Simulation summary

HSEsol predicts that the (11-20) surface of PdNi3GeSi (space group P3m1) (7.9 Å film) (remark: doubtful: it includes the strain energy of another functional's geometry) has a γ_surf of 1.8 J m-2.

MACE-MPA-0 (machine-learned potential) predicts that the (10-10) surface of trigonal PdAuIn2 intermetallic (space group No. 164) (thickness t = 7.3 Å) has a γ_surf of 0.6 J m-2.